First-principles data

HSE06 run on PtB2S4O16 (P-1), (-111) surface, top layer O (out of BO), then O, B (out of BO) and 4 O, from the bulk band edges finished: VBM depth below vacuum = 8.39 eV